DFT results

CuMgGe2O6 in C2/c, No. 15 was studied in r2SCAN shifted to the HSE06 gap, where its zero-frequency electronic refractive index equals 1.78, its high-frequency dielectric constant equals 3.16, its refractive index n (λ = 589 nm) equals 1.80, its optical anisotropy Δn in the long-wavelength limit equals 0.047, its Δn at 589 nm equals 0.051 and its Abbe number equals 45. Within r2SCAN, Sm2AlGe6 in C2/m, No. 12 is found to have a ⟨q_Bader⟩(Sm) of 1.48 e, a ⟨q_Bader⟩(Al) of 1.69 e and a ⟨q_Bader⟩(Ge) of -0.77 e. Within r2SCAN+rVV10, Sr6Bi2PN in P2_1/c, No. 14 is found to have an elastic tensor component C11 of 65.7 GPa, an elastic tensor component C12 of 29.8 GPa, an elastic tensor component C13 of 27.1 GPa, an elastic tensor component C22 of 64.3 GPa, an elastic tensor component C23 of 21.0 GPa and an elastic tensor component C33 of 80.1 GPa. C12H18CdN10O10P2 in P-1, No. 2 was studied in r2SCAN+rVV10, where its hole effective mass m_h* at 13° to the [110] axis equals 3.0 m₀, its hole effective mass m_h* at 10° to the [1−1−1] axis equals 9.5 m₀ and its hole effective mass m_h* at 12° to the [101] axis equals 13 m₀. CaLa3Ti4O12 in Pm, No. 6 was studied in r2SCAN+U, where its largest spin magnetic moment in an atom-centered sphere equals 0.61 μB and its stabilization energy of the best altermagnetic state over the best competing magnetic state equals -59 meV per magnetic atom. BaPb2F6 in C2/m, No. 12 was studied in HSE06, where its calculated E_g^dir equals 5.17 eV, its calculated E_g (with SOC) equals 4.81 eV and its calculated direct gap E_g,dir with spin-orbit coupling included equals 4.85 eV. GaAl2C in R-3m, No. 166 was studied in r2SCAN, where its incompressibility equals 111 GPa. CsK2ReO4 in I-4 was studied in r2SCAN shifted to the HSE06 gap, where its lowest photon energy with direct absorption coefficient α_dir ≥ 1 μm⁻¹ equals 3.43 eV, its calculated absorption threshold measured from the band-gap energy equals 0.07 eV, its lowest photon energy with direct absorption coefficient α_dir ≥ 10 μm⁻¹ equals 4.72 eV, its optical absorption coefficient for vertical transitions at a wavelength of 589 nm equals 0.00 per μm and its limiting efficiency of a 0.5-micrometre-thick solar cell based on the direct absorption spectrum equals 1.5 %. BaCu2In5 in Immm, No. 71 was studied in r2SCAN, where its nearest-neighbour Cu–In distance equals 2.60 Å and its nearest-neighbour Ba–Cu distance equals 3.62 Å. BaAu4Al8Si in P4mm was studied in r2SCAN, where its wavelength of the reflectance dip equals 570 nm and its dip reflectivity R_dip equals 34 %. MgZr4Pd in P4/mmm, No. 123 was studied in r2SCAN, where its mean atomic volume equals 21.6 Å^3/atom. La4AgGa12 in Im-3m was studied in r2SCAN, where its Drude plasma energy ħΩ_p equals 3.97 eV, its RMS Fermi velocity equals 5.92 ×10⁵ m/s and its interconnect figure of merit ρλ equals 20.0 ×10⁻¹⁶ Ω m².